Calculated properties

Within TASK, N on O's site near the interface of amorphous Al2O3 on β-Ga2O3(-201) (3.3 Å inside β-phase Ga₂O₃ from interface #1) (remark: one site in one model; a metastable level in HSE06; the same calculation in HSE06 missed its lab check) is found to have an ε(+3/+2) − E_VBM(β-Ga₂O₃) of 0.22 eV, an ε(+2/+1) − E_VBM(β-Ga₂O₃) of 1.37 eV and an ε(+1/0) − E_VBM(β-Ga₂O₃) of 0.08 eV.
a near-interface O vacancy in a-SiO₂/β-Ga₂O₃(-201) (0.9 Å into the β-Ga₂O₃ layer from interface 2, site with 3 gallium neighbours) was studied in r²SCAN (remark: one site in one model; not converged with the cell's size; the same calculation in HSE06 missed its lab check), where its ε(+2/0) − E_VBM(β-Ga₂O₃) equals 1.47 eV.